Computed values

When an ultrathin sheet of ZrSnSe₃Te (constrained to the ZrTiSe₃Te lattice) is calculated with GGA-PBEsol (remark: doubtful), the work function is 4.92 eV. We ran GGA-PBEsol on an ultrathin sheet of Ni₂SeTe (ε_xx = +2.4%, other strain components zero, x ∥ shortest lattice vector) (remark: doubtful) and found that its work function is 4.91 eV.